Simulation summary

the gas-phase dissociative electron attachment e⁻ + RuMe3 → RuMe2 + CH3⁻
functional: B2GP-PLYP-D3(BJ)//ωB97X-D3(BJ)
remark: not checked against measurements
thermochemical reaction threshold ΔE(0 K): 2.52 eV